- tetragonal Pb$_{2}$Sn$_{2}$SeS$_{3}$ (P4/mmm): DFT-LDA V/N 24.5 A^3/atom
- orthorhombic Al$_{4}$ZnPd (I222), gallium at the zinc position, (100)-oriented, in-plane biaxial strain of -1.2%, 1 of 4 sites doped: AM05 density of states within about 0.4 eV of the Fermi energy 0.338 states/eV per atom
- hexagonal Ni$_{2}$Ge (P6$_{3}$/mmc): GGA-PBEsol a 3.974 Å, lattice parameter c 5.013 Å, volumetric mass density 9.202 g/cm^3, mean distance to the closest neighbouring atom 2.365 Å, shortest interatomic contact 2.295 Å [expt.: a = 3.96 Å (NiAs type)]
- Hf3ZrO8 (Amm2), Nb substituting for Hf (site 1 of 2), 1 in 6: r2SCAN meta-GGA (remark: doubtful) maximum spin magnetic moment on a single atom 0.468 μ_B
- monoclinic AlAuTe$_{2}$ (Cm): PET-MAD-S 1.6 (machine-learned potential) V/N 30.7 A^3/atom
- tetragonal NbTiBa$_{2}$O$_{6}$ (P4/mmm): r2SCAN meta-GGA V/N 13.3 A^3/atom
- rhombohedral ordered Mg$_{0.5}$Zn$_{0.5}$O (R$\bar{3}$m), neutral magnesium-on-zinc antisite defect, biaxial ε$_{∥}$ = +2.4% in (0001) ({111} in cubic indices), 28 atoms/cell, μ$_{i}$ from the pure elements: GGA-PBEsol formation enthalpy -2.82 eV
- Sc3CoC4 (Immm), (100) surface, 5.1 Å film: GGA-PBEsol density of states within about 0.2 eV of the Fermi energy 0.876 states/eV per atom
- monoclinic ordered Ga$_{0.75}$Al$_{0.25}$N(010) surface (Cm), film thickness 4.7 Å: GGA-PBEsol ionization energy 5.59 eV
- Pt5NiSi3 (Amm2), (010) surface, 5.6 Å film: PET-OMat-S (machine-learned potential) γ$_{surf}$ 1.49 J/m^2
- monoclinic Al$_{2}$InScO$_{6}$ (Cm): r²SCANh calculated band-gap energy 5.05 eV
- SnMgAs$_{2}$, (11$\bar{2}$0) surface slab, ~9 Å thick, indexed on the ordered crystal's axes, outermost As replaced by P: GGA-PBE electron affinity χ 4.53 eV
- monoclinic Hg$_{3}$Cd$_{3}$Se$_{2}$STe$_{3}$ (Cm): PET-OMat-S (machine-learned potential) isotropic shear modulus μ (Hill approximation) 12.70 GPa, Hill Young's modulus E$_{H}$ 34.34 GPa, maximum zone-centre phonon frequency ω$_{max}$ of the modelled cell 238.2 1/cm, mixing energy relative to CdHgSeTe and CdHgSTe in the R3m structure -0.662 meV atom⁻¹, Poisson's ratio (Voigt–Reuss–Hill average) 0.352, polycrystalline longitudinal elastic wave velocity v$_{l}$ 2.958 km/s
- Pb4TeSSe2 (I4/mmm), (100) surface, 12.3 Å film: GGA-PBEsol γ$_{surf}$ 0.21 J/m^2
- AuAg3, (111) film, about 10 Å thick, with In for the outermost Ag: DFT-LDA vacuum work function 4.30 eV
- Al4 Co1 Pt1 Ru2(110) slab (P4/mmm), 10.5 Å slab: BLYP density of states within about 0.2 eV of the Fermi energy 0.550 states/eV per atom
- tetragonal ordered Hf$_{0.875}$Zr$_{0.125}$C (P4/mmm): GGA-PBE K$_{0}$ 239 GPa
- Pt4SiGe3 (Pm): PET-OMat-S (machine-learned potential) K$_{0}$ 149 GPa
- rhombohedral ordered In$_{0.5}$Ga$_{0.5}$Se (R3m), ultrathin sheet, 1L: PBE0@PBE calculated smallest valence-to-conduction band gap at the same k-point 3.112 eV
- tetragonal InAgY(110) surface (I4mm), film thickness 4.9 Å: PET-OMat-S (machine-learned potential) γ$_{surf}$ 0.65 J/m^2
- α′-InAg$_{3}$(111) surface, film thickness 4.9 Å: r²SCAN+D4 (remark: doubtful) density of states within about 0.2 eV of the Fermi energy 0.299 states/eV per atom
- W$_{3}$Se$_{4}$S$_{2}$, ultrathin sheet: rev-vdW-DF2 formation energy -0.61 eV per atom
- orthorhombic CoFe$_{2}$(100) surface (Fmmm), film thickness 5.6 Å: SevenNet-0 (machine-learned potential) γ$_{surf}$ 2.08 J/m^2
- orthorhombic WNb$_{4}$Ta$_{3}$ (Pmmm): r2SCAN meta-GGA V/N 17.7 A^3/atom
- monoclinic Ga$_{3}$In$_{2}$AlAs$_{6}$ (Cm): GGA-PBEsol V/N 24.4 A^3/atom
- SnSSe (P3m1), sheet, 2 layers: revPBE+D3(BJ) electron affinity χ 4.96 eV
- tetragonal InAgSe$_{2}$(100) surface (P4/nmm), film thickness 3.9 Å: r2SCAN meta-GGA density of states within about 0.2 eV of the Fermi energy 0.162 states/eV per atom
- monoclinic In$_{3}$Se$_{2}$S (Cm): PBEsol+D3 V/N 27.4 A^3/atom
- monoclinic GaIn$_{4}$AlN$_{6}$ (Cm): GGA-PBEsol hole effective mass (harmonic mean over directions) 0.246 m_0, mixing energy relative to Al$_{5}$GaN$_{6}$ and In$_{5}$GaN$_{6}$ in the P31m structure 0.497 meV atom⁻¹
- monoclinic AlIn$_{2}$PAs$_{2}$ (Cm), iron at the aluminum position, dopant: Fe, 25%: HSE06 hybrid DFT calculated largest gap near E$_{F}$ 0.874 eV, calculated energy of the lowest unoccupied state relative to the highest occupied state 0.874 eV, cell spin magnetic moment 5 μ_B, maximum spin magnetic moment on a single atom 3.754 μ_B
- rhombohedral BiSbSe$_{2}$Te (R3m), ultrathin sheet, 3 layers thick: optB88-vdW (remark: doubtful) ionization energy 5.71 eV
- tetragonal Ni$_{2}$Pt$_{3}$Co (P4/mmm): PET-OMat-S (machine-learned potential) formation energy -0.10 eV per atom